Computed values

Task: estimate the r²SCAN result for a (101) slab of WRh intermetallic (P4/mmm) (8.9 Å film).
Answer: mean distance to the nearest neighbour 2.635 Å, distance between the film's outermost nuclei 6.634 Å and shortest distance between two atoms 2.618 Å

Task: estimate the PBEsol result for a neutral In vacancy (site 1 of 6) in In6AlP5Sb2 (R3m) (42-atom cell) (remark: doubtful).
Answer: net spin moment of the cell 0.328 μB and largest spin moment on one atom 0.027 μB

Task: estimate the r²SCAN result for tricopper silicide(0001) surface (P6_3/mmc) (6.1 Å film).
Answer: surface energy 1.28 J/m2

Q: What does HSE06 give for a thin (001)-oriented layer of Sc2TaNbGe2 (scandium tantalum niobium germanide) (about 15 Å thick, with Hf for the outermost Sc)?
A: The computed band gap is 0.00 eV.

Q: What does HSE12s give for a (100) slab of LaIrSn3 intermetallic (I4mm) (9.5 Å film) (remark: doubtful: it includes the strain energy of another functional's geometry)?
A: The surface energy is 0.84 J/m2.

Task: estimate the PBEsol+SOC result for a thin (110)-oriented layer of CaLaS2 (calcium lanthanum sulfide) (about 12 Å thick ({100} on the underlying cubic axes), with Pb for the outermost Ca).
Answer: work function 2.40 eV

Task: estimate the PBEsol result for Lu4ZrTi3O14 (lutetium zirconium titanium oxide) (R-3m).
Answer: onset of strong absorption (10 per μm) 3.159 eV, reflectance at 589 nm 18.71 %, refractive index at 589 nm 2.524, extinction coefficient at 589 nm 0.000, refractive index at 193 nm 2.838 and extinction coefficient at 193 nm 1.044

Task: estimate the HISS+SOC result for a (11-20) slab of RaSnF6 (radium tin fluoride) (R-3) (7.6 Å film).
Answer: ionization energy 11.79 eV